## Sr<sub>4</sub>La<sub>4</sub>Al<sub>6</sub>WSiO<sub>24</sub> (Cmmm)
r2SCAN meta-GGA results
density: 6.28 g/cm³
energy above competing phases: 47 meV/atom
cohesive energy: 6.49 eV/atom

## Ag<sub>4</sub>CdP<sub>12</sub> (Pbcn)
r2SCAN meta-GGA results
shear modulus: 26 GPa
Young's modulus: 69 GPa